Calculated properties

## ZnAlSbTe (Pmn2_1, orthorhombic)
r2SCAN+rVV10 results
bulk modulus: 54 GPa

## elpasolite Cs2LiLaCl6 (Fm-3m)
HSE06 results
theoretical band gap: 6.3 eV

## GeSiS3 (P2_1/c, monoclinic)
r2SCAN+rVV10 results
volume: 23 Å³/atom

## ErCd3 (Cmcm, orthorhombic)
r²SCAN results
density: 9.19 g/cm³
energy above competing phases: -24 meV/atom
states at Fermi level: 0.41 per eV per atom

## Mg2B (P-3m1, trigonal)
r²SCAN results
formation energy: -0.1 eV/atom

## Nb2MoO8 (P1, triclinic), Ru dopant on a Mo site
r2SCAN, against HSE06's band edges results
defect's donor level, below the conduction-band bottom: 2.06 eV
defect's acceptor level, above the valence-band top: 1.74 eV
defect's deepest level, from the nearer band edge: 1.56 eV
peak of the defect's emission: 1.01 eV
defect's classical barrier to capture: 0.35 eV

## GdHI2 (P6_3/mmc, hexagonal)
HSE06 results
theoretical least direct gap: 3.84 eV

## Fe2VSe3 (P2_1/m, monoclinic), scheme: MBD-FI, parts: layers
HSE06 without dispersion (on r2SCAN+rVV10's structures) results
exfoliation energy in HSE06 without a dispersion term: -3.0 meV/Å²

## Rb2Pd3S4 (Fddd, orthorhombic), neutral vacancy on the S sublattice
r²SCAN results
change of the net moment by a vacancy: 0.00 μB

## V3WO4(AsO4)4 (P2, monoclinic)
r2SCAN+rVV10 results
formation energy: -1.9 eV/atom

## 2H-SiC (P6_3mc, hexagonal), interstitial Li atom
a hydrogen-like model (on r2SCAN's band mass) results
remark: a hydrogen-like estimate
defect's donor level, below the conduction-band bottom: 0.05 eV
defect's deepest level, from the nearer band edge: 0.05 eV

## Y5Ge6 (Cmmm)
r²SCAN results
formation energy: -0.9 eV/atom

## kappa-phase Hf9W4Ni, (10-10) face
the study of adsorption in HSE06+D4 (starting from r2SCAN's structures) results
adsorption energy of H by HSE06+D4: -1.33 eV

## Cs10As2S8BrCl3 (Cm)
HSEsol results
net magnetic moment: 0.0 μB/atom

## Ti2In2N (R-3m, rhombohedral)
r²SCAN results
density: 6.84 g/cm³
energy above competing phases: 35 meV/atom
cohesive energy: 4.72 eV/atom
states at Fermi level: 0.56 per eV per atom

## MgPtF6 (R-3)
HSE06 results
theoretical band gap: 4.7 eV

## TiVC2 (R-3m, rhombohedral), (10-14) face
the study of adsorption in HSE06 (starting from r2SCAN's structures) results
adsorption energy of H by HSE06: -0.20 eV
adsorption energy of N by HSE06: 0.32 eV
adsorption energy of H less that of N by HSE06: -0.521 eV

## NiAs-type PtSb, (10-11) face
r²SCAN results
surface energy: 0.7 J/m2

## CuMg2BS4 (I-4, tetragonal), elements: metals
r²SCAN results
energy of the cheapest swap of two unlike atoms: 0.35 eV

## ordered CdTe0.875Se0.125 (F-43m, cubic), interstitial Mn atom
r2SCAN+rVV10, against HSE06's band edges results
defect's deepest level, from the nearer band edge: 0.07 eV

## Ca11Cu4In9 (Cmmm), (230) surface
r2SCAN+rVV10 results
surface energy: 1.0 J/m2

## Sr4As2O (I4/mmm, tetragonal)
r²SCAN results
density: 4.46 g/cm³
energy above competing phases: -41 meV/atom
cohesive energy: 4.10 eV/atom

## YTa2N4 (Cmcm, orthorhombic), dilute Cu impurity
r²SCAN results
heat of solution of Cu: 1.60 eV
heat of solution of Cu at saturation: 1.60 eV
change of volume by one atom of Cu: -2.3 Å³
excess of the heat at saturation over that from the element: 0.00 eV

## ZrTa5C5 (C2/m, monoclinic), (001) face
RPA, on RPBE's structures results
adsorption energy of CO in the RPA: -3.47 eV